We ran r2SCAN+rVV10 on wurtzite BeO alloyed with Zn at 33.3% of the cation sites (stress-free, one quasi-random Be32Zn16O48 cell, lowest unconstrained path found for polarization reversal in 48 formula units) (remark: not checked against measurements) and found that its polarisation switching barrier is 42.2 meV per formula unit.